Computed values

compound & symmetry & functional & remark & energy of mixing from HfZr2Ru3 and HfZr2Ni3 in the P4/mmm structure [meV/atom] \\
\hline
HfZr2NiRu2 & #107 & SevenNet-l3i5 (machine-learned potential) & doubtful: the cell and its end members may not have kept one structure & 15.54 \\